{"formula": "orthorhombic Ce₃ThO₈", "sg": "Cmmm", "xc": "r2SCAN", "net magnetic moment [μB/atom]": 0.00}
{"formula": "ZnBe4O5", "sg": "P21", "xc": "GW (G0W0@r2SCAN)", "calculated band gap [eV]": 8.07}
{"formula": "Si9O16(OH)4", "sg": "I-4", "xc": "DD-r2SCANH", "calculated band gap [eV]": 10.78}
{"formula": "trigonal KCu₃O₂", "sg": "P-3m1", "xc": "HSE06", "calculated band gap [eV]": 2.70}
{"formula": "rhombohedral Al₂(BO₃)F₃", "sg": "R32", "xc": "HSE06", "calculated band gap [eV]": 6.98}
{"formula": "rhombohedral Zn₃TeO₆", "sg": "R-3", "xc": "PBE", "net magnetic moment [μB/atom]": 0.00}
{"formula": "GdPtGa", "sg": "P-62m", "xc": "r2SCAN", "bulk modulus [GPa]": 115}
{"formula": "trigonal NaMnTiBr₆", "sg": "P312", "xc": "r2SCAN+U+rVV10", "volume [Å³/atom]": 27.9}
{"formula": "TlCoF6", "sg": "I4/m", "xc": "r2SCAN+U", "calculated band gap [eV]": 2.29}
{"formula": "tetragonal MnGeAs₂", "sg": "I-42d", "xc": "r2SCAN", "density [g/cm³]": 4.91, "energy above competing phases [meV/atom]": 62, "cohesive energy [eV/atom]": 3.40}
{"formula": "tetragonal RaWO₄", "sg": "I4₁/a", "xc": "HSE06", "calculated band gap [eV]": 6.43}
{"formula": "monoclinic Tl₂BiInO₄", "sg": "C2/c", "xc": "r2SCAN", "net magnetic moment [μB/atom]": 0.00}